Compound, Symmetry, System, Theory, "Near-Fermi-level density of states (DOS, window half-width ≈ 0.4 eV) [states/eV per atom]"
monoclinic Ti₅V₃C₂N₂, Cm, "silicon at the carbon position (next to 3 Ti and 3 V), on 1 of 4 sublattice sites", r2SCAN meta-GGA, 0.608
CsGaP, Immm, "Ge substituting for P, 1 in 10", DFT-LDA, 0.263